Simulation summary

[HSE] HfSiO4 (hafnium silicate) (I4_1/amd, No. 141), interstitial hydrogen, charge 0, spin 1/2, about C2 symmetry (remark: this charge is never the stable one): net spin on all the H atoms = 0.59 electrons, net spin on all the Hf atoms = 0.01 electrons, net spin on all the O atoms = 0.39 electrons, net spin on all the Si atoms = 0.00 electrons
[r²SCAN+rVV10] a free-standing (001) film of 8 cation layers cut from polar orthorhombic (Pca21) HfO2, polar axis c, bare, faces named by its polarization as cut (remark: not checked against measurements; the film left that phase as it relaxed, and what it became depends on the search): mean cation Bader charge in cation layer 7 (counted from the polarization's positive face) = 2.65 e, mean cation Bader charge in cation layer 8 (counted from the polarization's positive face) = 2.58 e
[r²SCAN] TiN (titanium nitride) (Fm-3m, No. 225), under a constant hydrostatic pressure of 4 GPa, in shear on (110) along [1-10], other stresses relaxed, stress and strain counted from the hydrostatic state: strain normal to the plane (at 1.4% shear strain) = 0.0 %, strain normal to the plane (at 3.5% shear strain) = 0.2 %, strain normal to the plane (at 7% shear strain) = 0.7 %, strain normal to the plane (at 10.5% shear strain) = 1.5 %
[r²SCAN] α-Al2O3 (R-3c), C on O's site next to Si on Al's site, charge -3, C1 symmetry, atom: the defect's C, with 1 Si and 3 Al as neighbours: on-site force constant (stiffest axis, with all other atoms held) = 45.1 eV/Å², on-site force constant (middle axis, with all other atoms held) = 33.6 eV/Å², on-site force constant (softest axis, with all other atoms held) = 18.2 eV/Å²
[r²SCAN] interstitial F at the Σ3 (112)[1-10] symmetric tilt grain boundary in CsCl-type IrAl, one solute atom per 0.88 nm² (remark: not checked against measurements): Rice-Wang change in the work of separation per solute atom (negative if embrittling) (solute at its most stable site on either fracture surface) = -3.73 eV, change in the work of separation per area (solute at its most stable site on either fracture surface) = -0.68 J/m², free-surface segregation energy from an interstitial site in bulk IrAl (negative if bound) (solute at its most stable site on either fracture surface) = -6.15 eV
[HSE06 at r²SCAN's lattice] α-quartz silica (P3_221, No. 154), substitutional nitrogen on the oxygen site adjacent to substitutional hafnium on the silicon site, charge +2, C1 symmetry, local vibrational mode: the only one, mainly a stretch of O-N (remark: its lab check passed, but had no case like this; may lie within the host's longitudinal optical band): harmonic wavenumber = 1389 cm-1
[r²SCAN] GaN (gallium nitride) (P6_3mc, No. 186), wurtzite structure, in shear on (10-10) along [0001], other stresses relaxed: volume change (at 21% shear strain) = -0.8 %, volume change (at 24.5% shear strain) = -1.1 %, volume change (at 28% shear strain) = -1.4 %, volume change (at 31.5% shear strain) = -1.6 %
[HISS] zinc-blende SiGe (F-43m), interstitial B, an ordered alloy, net spin 1 μB at charge 0 and 0 μB at charge -1, in a metastable form at charge 0 (remark: one charge is never the lowest (negative U)): mass-weighted displacement ΔQ between the charge states (0/-1) = 4.33 amu^½ Å, largest displacement of an atom between the charge states (0/-1) = 0.46 Å